{"formula": "monoclinic LaLiO2", "sg": "P21/c, monoclinic", "xc": "r2SCAN", "density [g/cc]": 5.64, "energy relative to the most stable decomposition products [meV/atom]": 10, "E_coh per atom [eV atom⁻¹]": 5.83}
{"formula": "AlRhO3", "sg": "R-3", "xc": "DD-r2SCANH with spin-orbit coupling", "DD-r2SCANH minimum direct gap minus fundamental gap [eV]": 0.04}
{"formula": "orthorhombic barium selenide", "sg": "Cmcm, orthorhombic", "xc": "HSE06", "theoretical band gap [eV]": 2.57, "measured": "BaSe (cubic): band gap = 3.6 eV (70 K, direct)"}
{"formula": "hexagonal PPtSr", "sg": "P63/mmc, hexagonal", "xc": "PBEsol, at 300 K with vibrations", "atomic volume at 300 K with phonon contributions (PBEsol) [Å3/atom]": 21.70}
{"formula": "rhombohedral ClCuIn2S3", "sg": "R-3m, rhombohedral", "xc": "r2SCAN", "density [g/cc]": 4.64, "energy relative to the most stable decomposition products [meV/atom]": 15, "E_coh per atom [eV atom⁻¹]": 3.49}
{"formula": "rhombohedral hexalithium uranate", "sg": "R-3m, rhombohedral", "xc": "r2SCAN, of the electrons alone, at long wavelengths", "real part of the refractive index": 1.743, "birefringence": 0.065}
{"formula": "WPdP8", "sg": "P2/c", "xc": "r2SCAN", "density [g/cc]": 5.29, "energy relative to the most stable decomposition products [meV/atom]": 93, "E_coh per atom [eV atom⁻¹]": 4.12, "D(EF) [per eV per atom]": 0.24}
{"formula": "tetragonal AgBa2Te4Tl", "sg": "I-42m, tetragonal", "xc": "r2SCAN, of the electrons alone", "real part of the refractive index": 3.169, "birefringence": 0.391}
{"formula": "tetragonal manganese(II) bromide", "sg": "I-42d, tetragonal", "case": "element: Mn", "xc": "PBEsol+U+V", "average linear-response Hubbard U [eV]": 4.74, "mean extended Hubbard parameter V for metal–ligand pairs (linear response) [eV]": -0.11, "PBEsol+U+V d-orbital weight at the VBM [%]": 8}
{"formula": "RaNbO3", "sg": "R-3m", "xc": "anisotropic Eliashberg theory in PBEsol", "critical temperature within the anisotropic Migdal–Eliashberg formalism [K]": 0.0}
{"formula": "tetragonal Ba2HfS4", "sg": "I4/mmm, tetragonal", "xc": "r2SCAN", "E_f [eV atom⁻¹]": -2.24}
{"formula": "hexagonal TcTe2Zr6", "sg": "P-62m, hexagonal", "xc": "r2SCAN", "theoretical band gap [eV]": 0.00}
{"formula": "LaMn2B6", "sg": "Immm", "xc": "PBE", "density [g/cc]": 6.11, "energy relative to the most stable decomposition products [meV/atom]": 6, "E_coh per atom [eV atom⁻¹]": 6.03, "D(EF) [per eV per atom]": 0.47}
{"formula": "orthorhombic bromine monochloride", "sg": "Cmcm, orthorhombic", "case": "no spin", "xc": "r2SCAN+rVV10", "density [g/cc]": 3.41, "E_coh per atom [eV atom⁻¹]": 1.53}
{"formula": "monoclinic AuH3Mg3Pd2", "sg": "P2/m, monoclinic", "xc": "r2SCAN", "theoretical band gap [eV]": 0.00}
{"formula": "Ca2ReOs3", "sg": "P63/mmc", "xc": "r2SCAN", "remark": "the magnetic order is undecided", "maximum on-site magnetic moment [μB]": 0.22, "spontaneous magnetization [T]": 0.08, "absolute DOS spin polarization at EF [%]": 13, "energy by which FM order is favored over the best competing order [meV per magnetic atom]": 1.8}